Simulation summary

| compound | symmetry | method | remark | enthalpy of mixing ΔH_mix from the P-43m end members Mg3As2P4 and Zn3As2P4 [meV/atom] |
|---|---|---|---|---|
| MgZn2As2P4 | P-42m | DFT-r2SCAN | doubtful: the cell and its end members may not have kept one structure | 2.298 |